Calculated properties

1. KLiZnS2 (I-4m2): r2SCAN+rVV10 computed direct band gap 3.16 eV
2. CsMg4Bi3 (P4/mmm, No. 123): HSE06 computed direct band gap 1.27 eV
3. iron tungstate (Pc, No. 7): r2SCAN+U computed direct band gap 1.59 eV
4. NaHoS2 (R-3m, No. 166): HSE06 (remark: 4f levels left out) computed direct band gap 4.07 eV
5. K3BP2 (Immm, No. 71): GGA-PBE computed direct band gap 1.91 eV
6. Na5InS4 (I222, No. 23): HSE06 computed direct band gap 3.15 eV
7. lutetium oxychloride (Pmmn, No. 59): HSE06 computed direct band gap 6.70 eV
8. CsAgBr2 (P4/nmm, No. 129): HSE06 computed direct band gap 3.62 eV
9. Ba2NBr (R-3m): HSE06 computed direct band gap 1.96 eV, crystallographic density Dx 5.23 g cm⁻³
10. NaSnVO4 (Imma): HSE06 computed direct band gap 2.80 eV
11. SrPbP2S6 (P21): HSE06 computed direct band gap 3.57 eV
12. hexagonal GST-147 (P-3m1, No. 164): HSE06 computed direct band gap 0.54 eV
13. layered perovskite Li2La2Ti3O10: HSE06 computed direct band gap 3.77 eV; vs measured: band gap 3.64 eV (powder)
14. Tl2PdF4 (C2/m, No. 12): r²SCAN computed direct band gap 2.12 eV
15. YCuS2 (P2_1/c, No. 14): HSE06 computed direct band gap 2.26 eV
16. RbAcS2 (P6_3mc, No. 186): HSE06 computed direct band gap 4.02 eV, computed fundamental gap including spin–orbit effects 3.82 eV, crystallographic density Dx 4.70 g cm⁻³, energy above the convex hull of competing phases 29 meV/atom